1. CsGaBiH (cesium gallium bismuth hydride) (P3m1), neutral H_{i}, 36-atom supercell: HISS (remark: doubtful) theoretical maximum gap around the Fermi energy 0.206 eV, total spin moment ms of the cell 1 μ_B
2. 6H-zinc sulfide, Rh_{Zn} (site 2 of 3), 1 of 18 replaced: DFT-HSE06 theoretical maximum gap around the Fermi energy 1.788 eV, theoretical HOMO-LUMO energy gap ΔEHL 1.788 eV, total spin moment ms of the cell 3 μ_B, maximum site-projected spin moment 1.912 μ_B [observed: undoped ZnS (6H, P63mc): band gap = 3.84 eV]
3. Mg5NbO6 (magnesium niobium oxide) (C2/m): DFT-r2SCAN average distance d_avg from Mg to the 6 nearest atoms 2.118 Å
4. Sr2Au4InSi3 (strontium gold indium silicide) (P-4m2), neutral Vac_{Au} (site 1 of 3), 30-atom supercell: DFT-PBEsol DOS near EF (about ±0.4 eV) 0.404 states/eV per atom
5. CsB3H8 (cesium octahydrotriborate) (Cmcm), neutral H_{i}, 72-atom supercell: DFT-r2SCAN total spin moment ms of the cell 1 μ_B, maximum site-projected spin moment 0.132 μ_B
6. Nb3Se (niobium selenide) (Pm-3n): rSCAN DOS near EF (about ±0.4 eV) 0.520 states/eV per atom
7. Ba3Pt7Cu2 (R-3m): vdW-DF2 DOS near EF (about ±0.4 eV) 0.423 states/eV per atom
8. intermetallic NiCu5In2 (P4/mmm): r2SCAN+rVV10 DOS near EF (about ±0.4 eV) 0.369 states/eV per atom
9. W2ReO9 (tungsten rhenium oxide) (Cmmm), neutral Vac_{O} (site 2 of 4), 24-atom simulation cell, with respect to the elemental phases: AM05 (remark: doubtful: it includes the strain energy of another functional's geometry) E_f 4.36 eV
10. PtPd5As (P4/mmm), neutral As-on-Pd antisite (12-fold site), 28-atom cell: DFT-r2SCAN mean radial displacement of the defect's first coordination shell (positive outward) -0.015 Å, largest displacement magnitude among host-lattice atoms 0.167 Å
11. Ba2RuH6 (barium ruthenium hydride) (Fm-3m), neutral O_{i}, 36-atom simulation cell, with respect to the elemental phases: SCAN+rVV10 E_f -3.06 eV
12. HfFe6Ga6 (Immm), neutral Hf-on-Ga antisite (site 1 of 3), 26-atom cell, from the pure elements: DFT-r2SCAN E_f -0.17 eV
13. La2RhSe (lanthanum rhodium selenide) (R-3m): DFT-HSE06 DOS near EF (about ±0.4 eV) 0.471 states/eV per atom
14. CdAt2 (R-3m): DFT (LDA) theoretical maximum gap around the Fermi energy 1.220 eV, theoretical HOMO-LUMO energy gap ΔEHL 1.220 eV
15. FePt2 (P63/mmc), (11-20) surface, 8.6 Å film: DFT-r2SCAN (remark: doubtful) degree of spin polarisation around EF -40.62 %
16. intermetallic BaLaAu4 (I-4m2): HISS theoretical energy gap 0.00 eV